Simulation summary

Task: estimate the rev-vdW-DF2//r²SCAN+rVV10 result for the reaction Cl* + H* → HCl(g) (recombinative desorption) at neighbouring atoms of two dimers in one row (Si-Cl and Ge-H) on otherwise H-covered Si(001)-2×1 (2.36 nm² cell) (remark: r2SCAN+rVV10 missed its lab check on barriers; a lower path may exist; a spin crossing wasn't calculated; no saddle was found).
Answer: forward reaction barrier, E_a,fwd 2.74 eV

Task: estimate the r²SCAN+rVV10 on rescaled PBEsol geometries result for a large monolayer island on the (111) surface of Ir (Fm-3m) (unreconstructed, Wulff shape at 0 K from the A step (close-packed, with a square microfacet), the B step (close-packed, with a triangular microfacet) and the open step along [11-2]) (remark: this method missed its lab check).
Answer: greatest island width divided by narrowest island width 1.15, proportion of the island's total edge length formed by A-type steps 40 %, island perimeter fraction L_B/L_total of B steps 60 % and proportion of the island's total edge length formed by [11-2]-oriented open steps 0.0 %

Q: What does r²SCAN-D4//ωB97X-D3(BJ) give for the gas-phase dissociative ionization e⁻ + LiBr → Li + Br⁺ + 2 e⁻ (remark: not checked against measurements)?
A: The thermochemical reaction threshold ΔE(0 K) is 15.99 eV.

Q: What does r2SCAN meta-GGA give for a freestanding 1.28-nm-diameter nanowire oriented along the [110] direction of TaAs (tantalum monoarsenide) (I4₁md, no. 109) (periodic Ta₁₈As₁₈ cell of 36 atoms, current parallel to the wire at 300 K, weighted by atomic-sphere projections) (remark: partly reconstructed from the ideal cut; the k-mesh may miscount a channel)?
A: The ballistic conductance fraction at undercoordinated sites is 65.0 %.

Q: What does r²SCAN+rVV10//rev-vdW-DF2 give for the surface reaction Al(CH₃)(ads) + H(ads) → Al(ads) + CH₄(ads) on Ru(0001) (remark: the same calculation in rev-vdW-DF2 missed its lab check)?
A: The transition-state energy relative to the separately adsorbed reactants is 1.84 eV.

Task: estimate the RPBE + dilute-defect thermodynamics result for ZrAl (Cmcm) (0.2 at.% excess Zr) (remark: the same calculation in r2SCAN missed its lab check on diffusion in compounds; a lower path may exist).
Answer: total effective activation energy along a for diffusion by vacancy pairs (divacancies) at 300 °C, formation plus migration 4.95 eV

Task: estimate the HSE06 ΔSCF on r²SCAN+rVV10 geometries result for a surface N atom (bonded to H and Si, and to Ir of the adsorbate; accepting an H bond from N; 0.2 Å above the adsorbate-free surface's top heavy atom) beside the adsorbed product of the step N-H* + Ir(acac)3 → N-Ir(acac)2* + Hacac on NH₂- and NH-covered beta-phase Si₃N₄(0001) (6.0 and 6.0 per nm², respectively) (0.67 nm⁻² coverage) (remark: its lab check passed, but had no case like this; the product may have lower forms).
Answer: binding energy E_b of the nitrogen 1s level with respect to the vacuum level of the surface without adsorbates (calibrated to one measured line) 400.24 eV and N 1s BE shift from the substrate signal -0.19 eV

Task: estimate the transition-state theory on HSE06-D3(BJ)//r²SCAN+rVV10 result for the reaction OH* + BuCCH → C6H9* + H2O (BuCCH = 1-hexyne) on a-HfO₂ with a surface OH coverage of 6.7 per nm² (in-plane cell area 1.19 nm², pressure of the gas 10 Pa) (remark: r2SCAN+rVV10 missed its lab check on sticking probabilities; one patch of a glass that a learned potential made).
Answer: Arrhenius activation energy of the reaction from the adsorbed state at 250 °C 0.98 eV, log10 of the first-order rate constant for reaction of the adsorbed species, in s⁻¹, at 250 °C 2.8, log10 of the backward rate constant (s⁻¹) at 250 °C 10.5 and log10 of the probability of reaction per gas-surface collision at 250 °C -5.2

Q: What does LAK on r²SCAN geometries give for an O atom (bonded to 1 In, 1 Ga and 1 Zn; 2.76 Å from the defect) at interstitial H (charge -1; as a hydroxyl; nearest metals Zn at 2.4 Å, Zn at 2.4 Å, In at 2.5 Å, Ga at 2.6 Å and In at 2.6 Å) in a-InGaZnO₄ model prepared by cooling at 270 K/ps (remark: such values missed their lab check; a learned potential made the glass; metals trap two of the electrons, and in HSE06 such forms are almost never as stable as charge +1)?
A: The electric quadrupole coupling constant C_Q of the O-17 nucleus is 4.54 MHz.

Task: estimate the harmonic transition-state theory on rev-vdW-DF2 result for Cu(111): O₂* → 2 O* (remark: this method missed its lab check on barriers).
Answer: decadic logarithm of the forward rate coefficient in s⁻¹ at 200 °C 12.3, decadic logarithm of the forward rate coefficient in s⁻¹ at 300 °C 12.4, decadic logarithm of the forward rate coefficient in s⁻¹ at 400 °C 12.6, log10 of the reverse reaction rate per site in s⁻¹ at unit coverages and 300 °C -8.8 and log10 γ at 300 °C, γ = reaction probability per gas-surface collision 0.0

Task: estimate the PBE0-D3(BJ)//ωB97X-D3(BJ) result for the gas-phase oxidative addition Rh(acac)(CO) + HCl → RhH(acac)Cl(CO) (acac: acetylacetonate) (remark: the same calculation in ωB97M-V missed its lab check on transition metals' reaction enthalpies).
Answer: enthalpy change from reactants to products at 298 K -120.5 kJ/mol

Task: estimate the r²SCAN+rVV10 result for the ligand transfer O* + Hacac → O-H* + acac*, which hands acac to a top In atom (originally bonded to 5 O) on bare bixbyite-type In₂O₃(111) (1.78 nm² surface cell).
Answer: oxygen-indium distance in the transition-state geometry, for the bond that forms 2.61 Å, hydrogen-oxygen distance in the transition-state geometry, for the bond that forms 1.41 Å, r(H-O) at the TS, bond broken 1.10 Å and lower bound on the imaginary frequency of the transition state 557 1/cm